Calculated properties

compound	space group	method	remark	formation energy [eV/atom]
Ba4MgZnAs4	I222, #23	GGA-PBE	-	-0.99
Ga2SeS	Pmn21	WC	doubtful: it includes the strain energy of another functional's geometry	-0.54
ZrPI	P3m1, #156	PBE+D3(BJ)	-	-0.95
Sn2Ta2O7	Fd-3m, #227	GGA-PBEsol	doubtful: it includes the strain energy of another functional's geometry	-2.37
ScInO3	R-3c, #167	GGA-PBE	-	-2.38
In6NP5	C222	SevenNet-0 (machine-learned potential)	-	-0.09
CdSnO3	R3m, #160	r2SCAN meta-GGA	-	-1.39
SnPtS2Se2	Pm, #6	PET-OMat-S (machine-learned potential)	doubtful: it includes the strain energy of another functional's geometry	-0.35
Sn2TiMo2S10	P-3m1, #164	rVV10	-	-0.70
PbGe7	P3m1	PET-OMat-S (machine-learned potential)	-	0.11
Li8Ni2Ge3	R-3c, #167	GGA-PBE	-	-0.31
CoPd2Ni	Pmm2, #25	MACE-MPA-0 (machine-learned potential)	-	0.04
B7N2P3As2	Imm2, #44	GGA-PBE	-	-0.11
Ag2YInTe4	I-4, #82	DFT-LDA	-	-0.41
Ti3CoSi4	Pm, #6	GGA-PBE	-	-0.56
Nb2Sn2S3Se5	P3m1, #156	PBE+D3(BJ)	-	-0.53
HfZrTiN3	C2/m	PET-OMat-S (machine-learned potential)	-	-1.71
BaZrSi2O7	Imma	GGA-PBEsol	-	-2.81
WMo3Te8	Pmm2, #25	DFT-LDA	doubtful: it includes the strain energy of another functional's geometry	-0.23
ZrTiSi2	P2_1/m, #11	WC	-	-0.90
Mn2BiBr	P3m1, #156	PET-OMat-S (machine-learned potential)	doubtful: it relaxed to a cell whose proportions differ from the given one's by over 8%	0.18
As3GaN4	P3m1, #156	SevenNet-l3i5 (machine-learned potential)	-	0.32
Si3C2Ge	P3m1, #156	revTPSS	doubtful: it includes the strain energy of another functional's geometry	0.11
TlPbI3	Cmcm, #63	WC	doubtful: it includes the strain energy of another functional's geometry	-0.78
TiTaN2	P3m1, #156	GGA-PBEsol	-	-1.17
Cu3Zn2O5	R-3m, #166	MACE-MPA-0 (machine-learned potential)	-	-0.86
Mg2Hg3SeTe4	Imm2	GGA-PBEsol	-	-0.41
InGaAl2As2Sb2	Cc, #9	GGA-PBE	-	-0.24
In3AsSb2	P3m1	GGA-PBE	-	-0.15
PbGe15	P3m1, #156	GGA-PBEsol	-	0.06
W4SeTe7	P3m1, #156	rVV10	doubtful: it includes the strain energy of another functional's geometry	0.04
Ni5Zn4Si	P4/mmm	revTPSS	doubtful: it includes the strain energy of another functional's geometry	-0.35